| Formula | System | Theory | Remark | Electric quadrupole coupling constant C_Q of the O-17 nucleus [MHz] | ηQ |
|---|---|---|---|---|---|
| amorphous In-Zn oxide (In:Zn = 1:3) | O atom (bonded to 1 In and 3 Zn at 1.91 to 2.11 Å), defect-free, quenched sample 4 | r²SCAN | such values missed their lab check; a learned potential made the glass | -1.20 | 0.31 |
| amorphous phase of InGaZnO4 (270 K/ps quench) | O atom (bonded to 2 In and 2 Zn; 3.69 Å from the defect) at interstitial H (charge +1; as a hydroxyl; nearest metals Zn at 2.5 Å, Ga at 2.6 Å, In at 2.6 Å, Zn at 2.9 Å and In at 3.1 Å) | r²SCAN | such values missed their lab check; a learned potential made the glass | 3.25 | 0.71 |